Calculated properties

PBEsol gives a two-dimensional (2D) nanosheet of AlGa₂In₃S₃Se₃ (remark: doubtful: the cell and its end members may not have kept one structure) an energy of mixing from InGaSSe and InAlSSe as such sheets of -1.606 meV/atom.